Within HSE06, an oxygen vacancy in α-HfMo2O8 (crystallographic site 12i, (x, y, z) = (0.16, 0.5, 0.13)) (remark: further charges may be stable) is found to have a charge-state transition level (+/2+) referenced to the VBM of 3.71 eV and a charge-state transition level (+/2+) under the CBM of 0.95 eV.
Carbon incorporated on the phosphorus sublattice in rhombohedral Cd1 Ga4 P4 S1 [#160] (Wyckoff position 3a at (0, 0, 0.25), chemical potentials most favourable to the defect) was studied in r²SCAN with HSE06 band edges, where its formation energy (EF = Eg/2) equals 1.04 eV.
Within r²SCAN, Ba and Ir on each other's sites in BaIrO3 [C2/c] (charge: 0) is found to have a formation energy of a close antisite pair of 5.30 eV.
Within r²SCAN+rVV10 with HSE06 band edges, interstitial sulfur in cubic mercury cadmium sulfide HgCd3S4 [#215] is found to have an E_ZPL (electron capture, initial charge +1) of 1.06 eV, an E_rel (e⁻ capture at q = +1) of 0.52 eV, an emission maximum assuming radiative electron capture by a center of charge +1 of 0.54 eV and an emission linewidth at 300 K for electron capture by the +1 charge state of 0.41 eV.
Within r²SCAN, the (011) facet of orthorhombic intermetallic Fe2CoAl [#71] (outermost layer half a layer of Al, subsurface Fe) is found to have an on-site magnetic moment μ of the outermost Fe atoms of 3.03 Bohr magnetons.
The (101) facet of orthorhombic Ge1 N6 Sr7 [#60] (outermost layer Sr, subsurface Sr and SrN, from the bulk band edges) was studied in r²SCAN, where its ionization potential (IP) equals 2.30 eV.
Within r²SCAN+rVV10 with HSE06 band edges, Bi vacancy in BiSb3Se6 [P21/m] (in the growth that favours it most) (remark: further charges may be stable) is found to have a formation energy (EF = Eg/2) of -0.07 eV.
Germanium on the magnesium site in ilmenite-type MgGeO3 [#148] was studied in r²SCAN with HSE06 band edges (remark: further charges may be stable), where its PL band width W(300 K) for hole capture by the 0 state equals 0.71 eV.